a-InGaZnO (In:Ga:Zn = 4:2:3), In atom (bonded to 6 O; 2.70 Å from the defect) at interstitial H (charge +1; as a hydroxyl; nearest metals Zn at 2.2 Å, Zn at 2.6 Å, In at 2.6 Å, In at 2.7 Å and In at 2.8 Å) by LAK on r2SCAN geometries (remark: such values missed their lab check, which had only other elements; a learned potential made the glass) => nuclear quadrupole interaction constant C_Q(¹¹⁵In) -136 MHz